Computed values

optB88-vdW gives SrFe2HfO6 (R3) (+2% biaxial strain in the (0001) plane) (remark: doubtful) an effective mass of electrons of 4.71 mₑ.

PBEsol predicts that FePI (Pmn21) has a V/N of 17 Å3/atom.

r2SCAN gives FeCaH3 (Pm-3m) a largest local spin magnetic moment μ_spin of 1.111 μ_B.

PET-MAD-S 1.6 (machine-learned potential) predicts that Al2GaAs3 (P3m1) (lattice fixed to that of GaAl2P3) has a B0 of 111 GPa.

GLLB-SC predicts that InAl2P3 (P3m1) has a calculated electronic band gap of 2.4 eV.

GFN1-xTB (tight binding) gives Ga5NP2As2 (R3m) a V/N of 21 Å3/atom.

r2SCAN predicts that ordered Sc0.8Al0.2N (Immm) has a formation energy from the elements of -2.0 eV/atom.

PBEsol gives cuprite Cu2O ((001) biaxial strain, ε = +1.5%) an elastic strain energy of 0.722 meV/atom and an avg. in-plane stress (+ = tension) of 0.650 GPa.